With r²SCAN+rVV10 with HSE06 band edges, we obtain for As vacancy in In7AlAs8 [F-43m] (site 16e at 0.88 0.88 0.88, in the growth that favours it most) (remark: further charges may be stable) a defect formation energy with E_F halfway between the VBM and CBM of 1.60 eV.

With r2SCAN, we obtain for the (001) facet of RuFeO4 [P21/c] (O-terminated, with O and FeRu beneath) a shift of the outer O atoms toward the vacuum, relative to the slab midplane of -0.05 angstrom.